Computed values

mBEEF gives A15 CoV$_3$ a calculated band gap of 0.00 eV.

EV93 gives InBN$_2$ (space group P$\bar{4}$m2) a calculated band gap of 0.96 eV.